PdCo3Si8 (Cmmm, orthorhombic), V_Si (q = 0) (next to 4 Co and 6 Si), 24-site supercell, all Δμ = 0 relative to the elemental phases | PBE (remark: doubtful: it includes the strain energy of another functional's geometry) | E_form 2.21 eV
Mg2Zn2STe3 (Cm, monoclinic), (010) slab, film 10.6 angstroms in thickness | PBE | VBM depth below vacuum 5.50 eV